DFT results

monoclinic ordered Cd$_{0.25}$Zn$_{0.75}$S$_{0.75}$Te$_{0.25}$ in #8
functional: revPBE0
remark: without LO-TO splitting
highest-frequency Γ mode without LO–TO splitting: 297 cm⁻¹

tetragonal ordered Hg$_{0.25}$Cd$_{0.25}$Zn$_{0.5}$Te in #115
functional: r²SCAN
m$_e$*: 0.07 m_e

monoclinic ordered Rb$_{0.25}$K$_{0.5}$Na$_{0.25}$Cl in #10
functional: HSE06
remark: without LO-TO splitting
highest-frequency Γ mode without LO–TO splitting: 168 cm⁻¹

tetragonal ZrAgGa$_2$ in #123, biaxial ε$_∥$ = +3%, (001) plane
functional: sX-LDA
calculated E$_{gap}$: 0.0 eV

hexagonal Y$_3$RhAl$_3$Ge$_2$ in #189
functional: GAM
mean atomic volume: 19 Å3/atom

lime (CaO), +1.5% uniaxial strain parallel to [110]
functional: PET-OMat-S+D3(BJ) (machine-learned potential)
lowest optical-branch frequency at the BZ center (negative for an imaginary mode): 262.5 cm⁻¹

K2O in P42/mnm
functional: LDA (VWN)
m$_e$*: 0.35 m_e

tetragonal BeCu$_2$SnSe$_4$ in #121, fixed BeCu$_2$SnS$_4$ cell
functional: HSE06
calculated E$_{gap}$: 1.0 eV